First-principles data

Crystal, Space group, Theory, Result
manganous carbonate, "R3, no. 146", r²SCAN+U, theoretical bandgap energy 4.20 eV
γ-lithium metaborate, -, r2SCAN, ε∞ (r2SCAN) 2.81